First-principles data

At the transition-state theory on ωB97M-V//r²SCAN+rVV10 level, the etch step (*Si)3Si(CH3) + H2O(g) → (*Si)3Si(OH) + CH4(g) (H2O replacing CH3) on Si(111), with one CH3 on each top Si atom (1.15 nm² slab cell) (remark: r2SCAN+rVV10 missed its lab check on barriers) shows a log10 of the reaction rate per free site (s⁻¹) from the gas at 1 Torr and 25 °C of -43.4, a log10 of the reaction rate per free site (s⁻¹) from the gas at 1 Torr and 250 °C of -23.9, a log10 of the reaction rate per free site (s⁻¹) from the gas at 1 Torr and 600 °C of -13.4 and a log10 of the first-order rate constant in s⁻¹ for reaction of the adsorbed reactant at 25 °C of -36.6.